Calculated properties

Within PBE0-D3(BJ) on r2SCAN+rVV10 geometries, one Ne atom in Al2SiO5 in non-crystalline form (remark: not checked against measurements; a learned potential made the glass; in some cells counted from a lower form of the glass) is found to have an E(host + gas) − E(host) − E(free gas) at the most stable site (median of 5 cells) of 0.07 eV.

Within HSE06, an O atom (bonded to 1 H at 0.97 Å and 2 Si at 1.74 to 1.87 Å; bonded to the added H; 1.0 Å into the amorphous SiO2 from the interface) at interstitial H (charge +1; 1.2 Å into the amorphous SiO2 from the interface) in a stack of SiO2 on strained Si0.75Ge0.25(110) lattice-matched in plane to Si (remark: one small model of the interface) is found to have an IAO partial charge on O in the ground state of -0.73 e.

F on O's site in amorphous In-Ga-Zn oxide (In:Ga:Zn = 2:1:2) (at an O site originally bonded to Zn at 2.01 Å, In at 2.08 Å, In at 2.19 Å, In at 2.24 Å) was studied in HISS (remark: a learned potential made the glass; not checked against measurements; one site in one model), where its Fermi level, counted upwards from the conduction band minimum, at which the ion takes two electrons and parts into a neutral O vacancy and a distant ion (charge +1) equals 0.28 eV.

Within HISS, an N vacancy near the interface of Si2N2O on Si(001) (0.2 Å into the Si from interface 1, at a site bonded to 3 Si) (remark: one site in one model; the same calculation in HSE06 missed its lab check) is found to have a (0/-1) charge transition level above the Si VBM of 1.08 eV.

The etch step (*O)2SiCl2 + HF(g) → (*O)SiCl2F + *OH (HF breaking the Si-O back bond; once the site has reacted with 1 HCl) on Cl/α-cristobalite SiO2(101) at a coverage of 4.9 nm⁻² (1.63 nm² cell) was studied in transition-state theory on HSE06-D3(BJ)//r2SCAN+rVV10 with a ωB97M-V cluster correction (remark: r2SCAN+rVV10 missed its lab check on barriers), where its log10 of the reaction rate per free site in s⁻¹ from the gas phase at 1 Torr and 25 °C equals -18.1, its log10 of the reaction rate per free site in s⁻¹ from the gas phase at 1 Torr and 250 °C equals -9.5, its log10 of the reaction rate per free site in s⁻¹ from the gas phase at 1 Torr and 600 °C equals -4.8 and its common logarithm of the rate coefficient in s⁻¹ for crossing the barrier from the adsorbed state at 25 °C equals -11.2.

A surface O atom (bonded to 3 Zr, and to Zr of the adsorbate; 0.8 Å below the adsorbate-free surface's top heavy atom) beside intact adsorbed Zr(NEtMe)4 on monoclinic ZrO2(-111) hydroxylated to 4.5 bridged OH groups/nm² (coverage 0.75 per nm²) was studied in r2SCAN ΔSCF on r2SCAN+rVV10 geometries (remark: its lab check passed, but had no case like this; a bond of the surface opens), where its O 1s core ionization energy (relative to the vacuum level of the surface with no adsorbate, calibrated using one experimental peak) equals 534.55 eV, its O 1s core-level shift with respect to the substrate line equals -0.11 eV, its initial-state term of ΔEB(O 1s) relative to the substrate line equals 0.03 eV and its final-state relaxation term in BE(O 1s) − BE(substrate O 1s) equals -0.14 eV.

Within DD-PBE0 on HSE06 geometries, Mg_Hf-Si_Hf in ordered Hf0.5Zr0.5O2 (No. 7) (polar orthorhombic phase, Hf and Zr in alternate (001) planes, charge -1, spin 1/2, about C1 symmetry, nucleus: Zr with 7 O at 2.10 to 2.22 Å, 2.15 Å from the atom with the most spin) (remark: this charge is never the stable one; the sign means little, as η is near 1) is found to have a ⁹¹Zr nuclear quadrupole coupling constant (NQCC) of -18.7 MHz.

Within r2SCAN on HSE06 geometries, Ge on Al's site next to Si on Al's site in wurtzite AlN (P63mc) (charge -1, spin 1/2, about Cs symmetry, nucleus: Si with 4 N at 1.68 to 1.81 Å, part of the defect, 3.47 Å from the atom with the most spin) (remark: this charge is never the stable one) is found to have a net unpaired spin inside the atomic Voronoi polyhedron of 0.010 electrons.

Within r2SCAN ΔSCF on r2SCAN+rVV10 geometries, a C atom (bonded to 3 H and C; one of 3 alike) of intact adsorbed dicobalt hexacarbonyl tert-butylacetylene on HfO2(-111) (monoclinic, hydroxylated, 2.3 terminal OH nm⁻² + 2.3 bridging OH nm⁻²) (coverage 0.76 per nm²) (remark: not checked against measurements) is found to have an initial-state part of the C 1s shift (relative to C bonded to 3 H and C in gaseous CCTBA) of 0.59 eV.

An ordered monolayer of the phosphonic acid C4H11O3P (R-PO(OH)2 → RPO3H* + ½ H2, R = butyl) on bare WC(0001), ending in W (3.9 molecules per nm², 2 per cell) was studied in rev-vdW-DF2 (remark: this kind of calculation missed its lab check; such changes were mostly too negative), where its work-function modification Δϕ due to the coating equals -2.76 eV.

Within r2SCAN, an O atom (bonded to 1 In and 2 Zn; 1.55 Å from the defect) at interstitial H (charge -1; as a hydroxyl; nearest metals Zn at 2.4 Å, Zn at 2.6 Å, Zn at 2.7 Å, Zn at 2.9 Å and Zn at 3.0 Å) in amorphous In-Zn mixed oxide with a molar In-to-Zn ratio of 1:5 (remark: not checked against measurements; a learned potential made the glass; it may ionize in a larger cell; metals trap two of the electrons, and in HSE06 such forms are almost never as stable as charge +1; without the cell's charged background, about 0.2 eV higher per unit of positive charge; with the core hole its sign may differ) is found to have an O 1s XPS binding energy shift (initial-state approximation) referenced to the mean of all O sites in the defect-free film of -0.85 eV and an initial-state O 1s core-level shift (CLS) from the same atom's binding energy in the pristine structure of -0.40 eV.

Within r2SCAN, a Ga dangling bond (backed by three As) with Ge in place of the Ga near the interface of Al2O3 on In0.5Ga0.5As(110) (0.8 Å into the In0.5Ga0.5As from interface 2, the lower (110) face of In0.5Ga0.5As against Al2O3) (remark: one site in one model; shallow levels aren't counted) is found to have a stable charge from the valence band maximum to the conduction band minimum of In0.5Ga0.5As of 0.00 e.

An O atom (bonded to 4 In; 3.92 Å from the defect) at an O vacancy holding one H (charge +1; as H on metal; the missing O was bonded to 4 In; nearest metals In at 2.0 Å, In at 2.3 Å, In at 2.4 Å, In at 2.8 Å and In at 4.0 Å) in am-In2O3 was studied in r2SCAN (remark: not checked against measurements; a learned potential made the glass; without the cell's charged background, about 0.2 eV higher per unit of positive charge; with the core hole its sign may differ), where its O 1s XPS binding energy shift (initial-state approximation) referenced to the mean of all O sites in the defect-free film equals 0.41 eV and its initial-state O 1s core-level shift (CLS) from the same atom's binding energy in the pristine structure equals 0.03 eV.

Within r2SCAN-D4/SMD//B3LYP-D4, the NH3-aided aqueous reaction of water with the SiGe model cluster GeH(OH)2-SiH3 that breaks the Ge–Si bond (3 further explicit waters, etchant at 1 mol/L, associative path) (remark: this method missed its lab check; ωB97M-V's barriers for Ge and SiGe are far above those from measured etch rates) is found to have an overall free-energy barrier ΔG‡ (25 °C, largest climb from the reactants or any earlier minimum) of 113.2 kJ mol⁻¹ and a log10 of the pseudo-first-order Eyring rate constant per bond in s⁻¹ at 25 °C and 1 mol/L etchant of -7.0.

A suspended (110)-oriented film, 1.13 nm in thickness, of cubic ZrN (No. 225) (7 atomic layers, 300 K, current along [1-10]) was studied in r2SCAN (remark: not checked against measurements; magnetic here, unlike the bulk, perhaps spuriously), where its width-normalized ballistic conductance equals 10.7 G₀/nm, its area-normalized ballistic conductance equals 0.733 ×10¹⁵ S/m², its ballistic G/A as a fraction of the bulk value equals 0.650, its bulk-normalized conductivity (CRTA, same τ as bulk) equals 0.394 and its relative contribution of the majority spin channel to the total ballistic conductance equals 54 %.

the first transition state in the aqueous cleavage of the Si-O bond of Si(OH)3-OSi(CH3)3 (a cluster model of a silylated oxide or low-k film) by acid hydrolysis with H3O⁺ (3 further explicit waters, etchant at 1 mol/L, associative path; at this point: Si-O forms and 2 H transfers) was studied in B3LYP-D4/C-PCM, where its Si–O distance to the leaving group equals 1.754 Å, its imaginary frequency (absolute value) equals 516 cm⁻¹, its forming Si–O bond distance equals 2.133 Å and its angle between the forming bond and the leaving-group bond equals 178 °.

Within r2SCAN+rVV10, the band of the scissor of NH2 bonded to Si (mixed with the scissor of NH2 bonded to Hf and Si; the higher in wavenumber of 2 such; one mode per cell) at the reacting site after the step N-H* + Hf(NMe2)4 → N-Hf(NMe2)3* + HNMe2 on β-Si3N4(10-10) with 4.5 NH2 and 4.5 NH per nm² (1.3 nm² cell) (remark: such values missed their lab check in r2SCAN+rVV10; the product may have lower forms) is found to have a ν̃_harm of 1598 cm⁻¹ and a harmonic freq. (deuterated, H → D) of 1180 cm⁻¹.

Cr_Al in B3 AlP (charge +1, 2 unpaired electrons, no free-carrier scattering, 1e20 defects/cm³, 300 K, relaxation-time approximation) was studied in PBEsol (partly with r2SCAN force constants) + T-matrix and Boltzmann transport (remark: the same calculation in r2SCAN missed its lab check on dopants that give free carriers; the defect's scattering is probably a little low; leaves out scattering by the defect's spin or reorientation), where its upper cutoff frequency for 50% of the cumulative phonon thermal conductivity equals 2.2 THz and its phonon MFP at 50% thermal conductivity accumulation equals 320 nm.

Within rev-vdW-DF2, CH2NH* dissociation into CH2* and NH* on the Al/Ru-terminated RuAl(110) surface is found to have a C-N bond length in the transition state (breaking bond) of 1.96 Å, a modulus of the imaginary harmonic frequency of the transition structure on a rigid slab of 410 cm⁻¹, a net adsorbate charge at the transition state from Bader analysis of -1.13 e and a zero-point energy correction to the forward activation energy of -0.05 eV.

Within LAK on r2SCAN geometries, an O atom (bonded to 4 In; 3.06 Å from the defect) at interstitial H (charge -1; as a hydroxyl; nearest metals Ga at 2.5 Å, In at 2.6 Å, In at 2.6 Å, Ga at 2.6 Å and In at 3.1 Å) in a-In–Ga–Zn–O with cation ratio In:Ga:Zn = 3:1:1 (remark: such values missed their lab check; a learned potential made the glass; metals trap two of the electrons, and in HSE06 such forms are almost never as stable as charge +1) is found to have a ¹⁷O NMR quadrupolar coupling parameter C_Q of 1.40 MHz.

Within r2SCAN, Pt_Ga in GaP is found to have a Bader charge on Pt for defect charge state q = +1 of -0.26 e, a Bader charge on Pt for defect charge state q = 0 of -0.31 e, a Bader charge on Pt for defect charge state q = -2 of -0.45 e and a Bader charge on Pt for defect charge state q = -3 of -0.57 e.

the gas-phase abstraction NbH3Cp2 + CH3 → NbH2Cp2 + CH4 was studied in transition-state theory with Eckart tunneling on r2SCAN-D4//ωB97X-D3(BJ) (remark: not checked against measurements), where its log10 of the high-pressure-limit rate constant (cm³ molecule⁻¹ s⁻¹) at 100 °C equals -12.9, its log10 of the high-pressure-limit rate constant (cm³ molecule⁻¹ s⁻¹) at 200 °C equals -12.8, its log10 of the high-pressure-limit rate constant (cm³ molecule⁻¹ s⁻¹) at 300 °C equals -12.7 and its log10 of the high-pressure-limit rate constant (cm³ molecule⁻¹ s⁻¹) at 400 °C equals -12.7.

Cu diffusion by exchange with a vacancy in cubic PtAl2 (No. 225) (on Al's site, paired with a vacancy of Al) was studied in r2SCAN, where its Q_Bader(Cu), lowest-energy state equals 0.14 e, its local magnetic moment on Cu in the most stable configuration equals 0 μ_B, its relaxation volume in the lowest-energy state equals -8.0 Å3, its shortest Cu-Pt distance in the lowest-energy state equals 2.57 Å and its shortest Cu-Al distance in the lowest-energy state equals 2.88 Å.

An ordered monolayer of the thiol C10H5F17S (R-SH → RS* + H*, R = 1H,1H,2H,2H-perfluorodecyl, H* on a surface anion) on adsorbate-free α-Al2O3(1-102) (3.08 molecules per nm², 3 per cell) was studied in BEEF-vdW on rev-vdW-DF2 geometries (remark: not checked against measurements), where its reaction energy per molecule relative to the uncoated surface and gas-phase molecules (negative = favorable) equals -1.76 eV.

Pca2₁ HfO2 with 3.12% Be on cation sites, compensated by vacancies on 1.56% of O sites (clamped to the polar phase's (001) plane at 0% biaxial strain, in its own lowest orientation, one quasi-random Hf31BeO63 cell) was studied in r2SCAN+rVV10, where its Q_Bader(Be), mean equals 1.76 e, its Q_Bader(Hf), mean equals 2.73 e and its Q_Bader(O), mean equals -1.37 e.

Within PBEsol, the band of the bend of OH bonded to Ga and In (the 2nd highest in wavenumber of 4 such; one mode per cell) at the reacting site before the step O-H* + WF6 → O-WF5* + HF on amorphous InGaZnO4 with 6.9 OH/nm² (1.2 nm² cell) (remark: not checked against measurements; one small patch, and a learned potential made the glass; rough, from few k-points) is found to have an in-plane infrared intensity Ix + Iy per cell of 140 km/mol.

Li_Zn-V_O in ZnO (charge 0, spin 1/2, about Cs symmetry, nucleus: Zn with 3 O at 1.93 to 1.94 Å, 3.27 Å from the atom with the most spin) was studied in DD-PBE0 on HSE06 geometries (remark: this charge is never the stable one; the isotropic part lacks core polarization), where its a_iso(⁶⁷Zn) equals 88.0 MHz and its ⁶⁷Zn anisotropic hyperfine constant b (A∥ = a + 2b) equals 6.29 MHz.

Within transition-state theory on r2SCAN+rVV10, a single Pd atom adsorbed on W(100) (remark: this method missed its lab check on barriers; the slab's magnetism may be an artefact) is found to have an adatom hop rate per path along the easy diffusion direction at 25 °C of 1.7 s⁻¹, an adatom hop rate per path along the easy diffusion direction at 100 °C of 450 s⁻¹, an adatom hop rate per path along the easy diffusion direction at 250 °C of 260000 s⁻¹ and an adatom hop rate per path along the easy diffusion direction at 400 °C of 8.8e+06 s⁻¹.

Within PBEsol on r2SCAN geometries, Pt diffusion by exchange with a vacancy in hexagonal HfB2 (No. 191) (on Hf's site, paired with a vacancy of Hf) (remark: not checked against measurements; may not be converged with the cell's size) is found to have a solute–vacancy binding enthalpy at 0 K (positive when the pair is bound) of 0.46 eV.

Within rev-vdW-DF2, cyclo[C(CH2)CHCHCHCH] coadsorbed with 3.7 preadsorbed O atoms per nm² on Ir(211) (1.09 nm² cell) (remark: this method missed its lab check on clean surfaces) is found to have an adsorption energy E_ads (negative = bound) of -3.24 eV and a change in adsorbate binding energy from the clean surface (positive = weakened, negative = strengthened) of 0.80 eV.

Within PW6B95-D3(BJ)//ωB97X-D3(BJ), the gas-phase protonolysis Si(CH3)3(N(CH3)2) + HBr → SiBr(CH3)2(N(CH3)2) + CH4 is found to have a heat of reaction ΔH at 298 K of -124.2 kJ mol⁻¹.

F-adsorbed GaAs(110) (θ = 3.0 F/nm², initially adsorbate-free surface) (1.35 nm² cell) was studied in r2SCAN+rVV10 (remark: a rebuilt layer, which a real surface needn't reach), where its number of back bonds broken in the simulation cell equals 4.